{"compound": "Mn6VNb2", "space_group": "P1", "method": "r2SCAN meta-GGA", "shear modulus [GPa]": 87, "Young's modulus [GPa]": 201}
{"compound": "Ta7Zr2Sc2C9(113)", "space_group": "P-1", "method": "r2SCAN meta-GGA", "work function [eV]": 3.59}
{"compound": "CrIn2O3", "space_group": "P2_1/c", "method": "r²SCAN+U", "energy of formation [eV per atom]": -1.72}
{"compound": "HfInZnN3", "space_group": "Cc", "method": "r2SCAN meta-GGA", "energy of formation [eV per atom]": -0.75}
{"compound": "Zr2HfN4", "space_group": "Pnma", "method": "r2SCAN meta-GGA", "volume [Å³ per atom]": 12.0}
{"compound": "Sr2AlGeRu2O10(010)", "space_group": "P2/c", "method": "r2SCAN meta-GGA", "surface energy [J/m²]": 1.31}
{"compound": "ScGaO", "space_group": "Pc", "method": "r2SCAN meta-GGA", "net moment [μB per atom]": 0.00}
{"compound": "Sn2Au7C", "space_group": "Cmce", "method": "r2SCAN meta-GGA", "volume [Å³ per atom]": 19.3}